DFT results

At the PBE level, a neutral Pt-on-Ni antisite (site 3 of 3) in PtNi3Si4 (space group Pm) (32-atom cell, from the pure elements) (remark: doubtful: it includes the strain energy of another functional's geometry) shows an E_form of 0.09 eV.
According to PBEsol, a neutral Sn interstitial in AuCu3-type YSn3 (space group Pm-3m) (32-atom cell, Y-rich) has an E_form of 3.88 eV.
According to PW91, a neutral B monovacancy (next to 5 B and 1 P) in B6P (space group R-3m, rhombohedral) (phosphorus-rich, 28 atoms/cell) (remark: doubtful: it includes the strain energy of another functional's geometry) has an E_form of 4.48 eV.
According to LAK, a neutral Zr monovacancy in ZrSiO (space group P4/nmm, tetragonal) (24-atom host supercell, chemical potentials taken from the elemental phases) (remark: doubtful: it includes the strain energy of another functional's geometry) has an E_form of 3.06 eV.
According to PBE, the neutral H interstitial in PbGeC2 (space group P-4m2, tetragonal) (32-atom host supercell, chemical potentials taken from the elemental phases) (remark: doubtful: it includes the strain energy of another functional's geometry) has an E_form of 1.43 eV.
According to PBEsol, a neutral Cu interstitial in rock-salt MgS (space group Fm-3m) (32-atom cell, Mg-rich) (remark: doubtful) has an E_form of 3.13 eV.
According to PBEsol, a neutral Zn monovacancy (site 3 of 5) in Zn5CaO6 (space group P3m1, trigonal) (36-atom host supercell, chemical potentials taken from the elemental phases) has an E_form of 5.66 eV.
At the PET-OMat-S (machine-learned potential) level, a neutral Ga monovacancy in Al3GaO6 (space group R3, rhombohedral) (40-atom host supercell, chemical potentials taken from the elemental phases) shows an E_form of 8.38 eV.
At the PBEsol level, a neutral Cd monovacancy (next to 10 Cd and 2 Sn) in SnCd5 (space group R32, rhombohedral) (tin-rich, 24 atoms/cell) shows an E_form of 0.30 eV.
At the PBEsol level, the neutral O interstitial in NbHfCN (space group R3m, rhombohedral) (28-atom host supercell, chemical potentials taken from the elemental phases) shows an E_form of 0.35 eV.
At the PBEsol level, the neutral H interstitial in monoclinic HfO2 (space group P2_1/c, monoclinic) (oxygen-rich, 24 atoms/cell) shows an E_form of 2.19 eV.
According to PW91, a neutral O monovacancy (site 5 of 6) in ZnMgO2 (space group P3m1, trigonal) (36-atom host supercell, chemical potentials taken from the elemental phases) (remark: doubtful: it includes the strain energy of another functional's geometry) has an E_form of 5.37 eV.
According to PBEsol, a neutral As-on-Ga antisite defect (site 2 of 5) in AlGa5As6 (space group P1, triclinic) (24-atom host supercell, chemical potentials taken from the elemental phases) (remark: doubtful) has an E_form of 1.92 eV.
At the PBEsol level, a neutral P-on-Ga antisite in Ga2Al3P5 (space group Imm2) (30-atom cell, from the pure elements) shows an E_form of 2.54 eV.
According to r²SCAN+rVV10, a neutral S monovacancy (next to 3 Ta) in MoTaS4 (space group P-6m2, hexagonal) (24-atom host supercell, chemical potentials taken from the elemental phases) (remark: doubtful: it includes the strain energy of another functional's geometry) has an E_form of 2.98 eV.
According to SevenNet-l3i5 (machine-learned potential), a neutral As-on-P antisite defect in Al2PAs (space group R3m, rhombohedral) (28-atom host supercell, chemical potentials taken from the elemental phases) has an E_form of 0.26 eV.